First-principles data

DFT-PBEsol predicts that HgPb₄Se₃Te₂ [R3m, rhombohedral] has a theoretical Eg^dir of 0.542 eV.
r2SCAN0 predicts that ordered AlP₀.₂₅As₀.₇₅ [Pmm2, orthorhombic] has a theoretical Eg^dir of 3.003 eV.
GW (G₀W₀@r2SCAN) predicts that ordered Mg₀.₂₅Hg₀.₇₅Te₀.₂₅Se₀.₇₅ [Cm, monoclinic] has a theoretical Eg^dir of 0.625 eV.
DFT-HSE06 gives AgH₃Rb [I4/mmm, tetragonal] a theoretical Eg^dir of 2.361 eV, a harmonic mean of the directional hole effective masses of 0.445 m_0, a modulus of rigidity (Hill average) of 9.58 GPa, a Hill-averaged Young's modulus of 22.91 GPa, a stiffness matrix element C11 of 24.56 GPa and a stiffness matrix element C12 of 3.46 GPa.
AM05 gives HgZn3S2Se2 [Pm] (+1% uniaxial strain along [100]) a theoretical Eg^dir of 0.668 eV.
ωB97X gives ordered AlAs₀.₂₅Sb₀.₇₅ [Pmm2, orthorhombic] a theoretical Eg^dir of 5.717 eV.
WC predicts that F₆SeSr [C2/m, monoclinic] has a theoretical Eg^dir of 4.615 eV.
DFT-r2SCAN gives PbZn3SSe3 [Cm] (on the lattice of HgZn3SSe3) a theoretical Eg^dir of 2.004 eV.